Computed values

the aqueous cleavage of the Y-O bond of YCl2(H2O)-OY(OH)2(H2O) (a cluster model of Y2O3) by water, 3 further explicit waters, in pure water, hydrolysis / r²SCAN-D4/SMD//B3LYP-D4 (remark: this method missed its lab check; the change with temperature is unreliable; the metal has fewer neighbors than in many solids, so may react far more easily than its film; the metal may hold too few waters; ωB97M-V's barriers on metals are below measured ones; forms with a further bridge, which can be much lower, were left out) / log10 of the Eyring rate constant per bond (s⁻¹) in pure water at 80 °C: 5.3 / log10 of the Eyring rate constant per bond (s⁻¹) in pure water at 160 °C: 6.5